First-principles data

Compound, Space group, Functional, Heat of formation [eV per atom]
MgMnTe2, R3m, r2SCAN+rVV10, -0.78